Computed values

## sapphire (Al$_2$O$_3$), $\mathrm{Hf_{Al}}$, direction-averaged, defect charge -1, carrier-phonon scattering not included
r2SCAN + T-matrix and Boltzmann transport results
remark: this method missed its lab check on dopants that give free carriers; the defect's scattering is probably a little low; may not be converged in the phonon mesh
lattice thermal conductivity at 300 K for a defect concentration of 1 × 10¹⁷ cm⁻³: 39.5 W m⁻¹ K⁻¹
lattice thermal conductivity at 300 K for a defect concentration of 1 × 10¹⁸ cm⁻³: 38.9 W m⁻¹ K⁻¹
lattice thermal conductivity (LTC) with 1 × 10^19 defects/cm^3 at T = 300 K: 35.5 W m⁻¹ K⁻¹
phonon thermal conductivity at 300 K and a defect density of 1 × 10²⁰ cm⁻³: 23.5 W m⁻¹ K⁻¹
lattice thermal conductivity (LTC) with 1 × 10^21 defects/cm^3 at T = 300 K: 9.06 W m⁻¹ K⁻¹

## SiH3N(CH3)2 adsorbed on Si-terminated CoSi2(111) precovered with 5.4 Co per nm², 1.12 nm² cell
r2SCAN+rVV10//rev-vdW-DF2 results
remark: the same calculation in rev-vdW-DF2 missed its lab check on clean surfaces; may include the slab's own magnetism; an adsorbed state may be short-lived; it may split as it lands
adsorption energy (negative values indicate binding): -3.08 eV

## amorphous Ga-Zn mixed oxide with a molar Ga-to-Zn ratio of 1:1, Zn atom (bonded to 5 O at 1.95 to 2.30 Å), quenched structure 4, no defects
LAK on r2SCAN geometries results
remark: such values missed their lab check; a learned potential made the glass
⁶⁷Zn quadrupole coupling C_Q (eQV_zz/h): 32.4 MHz

## 4H-SiC (P63mc), S on Si's site, 4H polytype, charge -1, spin 1/2, on the quasi-cubic site of Si, about Cs symmetry, nucleus: C with 1 S at 1.87 Å and 3 Si at 1.88 Å, 3.27 Å from the atom with the most spin
DD-PBE0 on HSE06 geometries results
remark: rough, as it's sensitive to the k-mesh
isotropic ¹³C hyperfine coupling constant: 53.7 MHz
dipolar ¹³C hyperfine coupling constant T (A∥ = a$_{iso}$ + 2T): 12.1 MHz

## breaking of the Si–N bond in the SiCN model compound Si(CH$_3$)(NH$_2$)$_2$-NHSiH$_3$ by HF combined with H$_3$PO$_4$ under aqueous conditions, microsolvated by 3 additional H2O, c(preassociated etchant) = 1 mol/L, associative path
ωB97M-V/SMD//B3LYP-D4 results
remark: this method missed its lab check; probably overstates the barrier, as another protonated group would leave first; another of the molecules may react from a side branch more easily; ωB97M-V's Si-N barriers are far below those from measured etch rates
gas-phase electronic contribution to the activation free energy at 25 °C: 131.8 kJ/mol
solvation part of ΔG$_{act}$ (continuum model, T = 25 °C): -90.1 kJ/mol
vibrational zero-point term in the activation Gibbs energy at T = 25 °C: 0.7 kJ/mol
thermal contribution to the activation enthalpy (excluding zero-point energy) at 25 °C: -1.3 kJ/mol
ΔG‡ − ΔH‡ at 25 °C (entropic term, −TΔS‡): 1.8 kJ/mol

## gaseous Se(NH2)(OtBu)⁺, doublet, cation of: amido(tert-butoxo)selenium
ωB97X-D3(BJ) results
net Hirshfeld charge on the Se atom: 0.59 e
q$_{Hirshfeld}$(NH2 ligand): 0.21 e
Hirshfeld partial charge of the tert-butoxo ligand: 0.20 e
Hirshfeld N$_α$ − N$_β$ for the Se atom: 0.59
Hirshfeld-integrated spin density on the amide (NH2) ligand: 0.25
tert-butoxo ligand spin population (Hirshfeld analysis): 0.16

## bare (010) face of alpha-phase MoO$_3$, ligand transfer O* + SOBr2 → O-SOBr* + Br*, which hands Br to a top Mo atom (originally bonded to 6 O), surface area of 1.29 nm² per cell
rev-vdW-DF2//r2SCAN+rVV10 results
remark: not checked against measurements; a higher saddle may lie on the way; a lower path may exist; the slab may be too thin
activation barrier relative to the adsorbed state: 1.61 eV
energy of the transition state relative to the isolated reactants: 1.31 eV
E$_a$,rev: 0.12 eV
max_(i<j) (E$_j$ − E$_i$) along the reaction path: 1.61 eV

## Mn_5 on clean W-terminated WC(0001), lowest-energy 3D or upright configuration
r2SCAN+rVV10 results
minimum Mn-Mn interatomic distance in the cluster: 2.69 Å
shortest interatomic distance to W in the surface: 2.65 Å
total Bader charge of the cluster: 0.73 e
Hirshfeld net spin population N↑ − N↓ of the cluster: 12.7 μ_B
cluster–substrate binding energy excluding the relaxation of the detached cluster (positive = bound): 10.59 eV

## InGaZnO$_4$ (P2/m, #10), $\mathrm{Os_{Ga}}$, Ga and Zn ordered in rows, charge 0, spin 3/2, about Cs symmetry, nucleus: In with 6 O at 2.14 to 2.24 Å, 3.63 Å from the atom with the most spin, mean of 2 alike
PBEsol on HSE06 geometries results
C$_Q$(¹¹⁵In): 160 MHz
spin-up minus spin-down electron count in the atom's Voronoi cell: 0.003 electrons

## gaseous ZnEt(NMe2), name: (dimethylamido)(ethyl)zinc
G0W0@ωB97X-D3(BJ)//ωB97X-D3(BJ) results
remark: not checked against measurements
ionization energy of occupied level 2, counted from the highest, degenerate levels grouped: 9.7 eV
ionization energy of occupied level 3, counted from the highest, degenerate levels grouped: 11.4 eV
ionization energy of occupied level 4, counted from the highest, degenerate levels grouped: 12.3 eV
ionization energy of occupied level 5, counted from the highest, degenerate levels grouped: 12.8 eV
ionization energy of occupied level 6, counted from the highest, degenerate levels grouped: 13.4 eV
ionization energy of occupied level 7, counted from the highest, degenerate levels grouped: 14.4 eV

## initial complex of SiH$_2$F$_2$ with BH$_3$ on the gas-phase ligand-exchange pathway to SiH$_3$F + BH$_2$F, in the singlet electronic state
PW6B95-D3(BJ)//ωB97X-D3(BJ) results
remark: not checked against measurements
ΔH(298 K) relative to separated reactants: -74.3 kJ/mol

## adsorbate-free Al(111), C atom (in C8H13Pt; bonded to 3 C and Pt) of the adsorbed product of the step Pt(MeCp)Me3 → Pt(MeCp)Me2* + Me*, θ = 0.91 nm⁻²
r2SCAN on r2SCAN+rVV10 geometries results
remark: the product may have lower forms; a charge-transfer final state, so the main line may lie higher
Bader charge of C with the core hole (hole charge included): -1.21 e
increase in the adsorbate's Bader electron population with the core hole (an overestimate of the charge transfer): 0.54

## HfZrO$_4$ (Pc, #7), $\mathrm{Ta_{Hf}}$-$\mathrm{F_{O}}$, polar orthorhombic phase, Hf and Zr in alternate (001) planes, charge -1, spin 1/2, on the O site with 2 Hf and 2 Zr at a mean 2.19 Å, about C1 symmetry, nucleus: O with 1 Ta at 2.09 Å, 2 Zr at 2.09 to 2.10 Å and 1 Hf at 2.48 Å, 2.09 Å from the atom with the most spin
PBEsol on HSE06 geometries results
remark: this charge is never the stable one
¹⁷O A$_{iso}$: -0.17 MHz
A$_{dip}$(¹⁷O) (A∥ = A$_{iso}$ + 2A_dip): -5.41 MHz
¹⁷O quadrupole coupling constant: -1.93 MHz
spin-up minus spin-down electron count in the atom's Voronoi cell: 0.058 electrons

## AlCl3 on Al/Sc-terminated Al3Sc(111) in the presence of preadsorbed chlorine (8.6 × 10¹⁴ atoms/cm²), 1.16 nm² cell
optB88-vdW//rev-vdW-DF2 results
remark: the same calculation in rev-vdW-DF2 missed its lab check on clean surfaces; an adsorbed state may be short-lived; it binds differently on the clean surface
change in adsorption energy relative to the clean surface (positive = weaker binding): 1.35 eV

## amorphous Si$_{40}$C$_{44}$H$_{60}$ (SiC:H, [H] = 42 at.%), reaction Si-CH3 + HBr → Si-Br + CH4 of one molecule with one Si-CH3 bond, minimum from a search over such bonds
PBE0-D3(BJ) on r2SCAN+rVV10 geometries results
remark: barely checked against measurements; the glass is a bond-switching model; probably about 0.2 eV too low, to judge by coupled cluster on molecules; a higher saddle may lie on the way
TS energy (relative to the isolated molecule and bare glass): 0.70 eV

## amorphous In-Ga mixed oxide with a molar In-to-Ga ratio of 2:1, In atom (bonded to 7 O; to 6 O without the defect; 2.63 Å from the defect) at interstitial H (charge -1; as a hydroxyl; nearest metals In at 2.6 Å, In at 2.6 Å, Ga at 2.8 Å, Ga at 2.9 Å and In at 2.9 Å)
HSE06 on r2SCAN geometries results
remark: such values missed their lab check, which had only other elements; a learned potential made the glass; it may ionize in a larger cell; metals trap two of the electrons, and in HSE06 such forms are almost never as stable as charge +1; includes a lasting rearrangement of the glass; the sign means little, as η is near 1
¹¹⁵In NQCC (C_Q): 160 MHz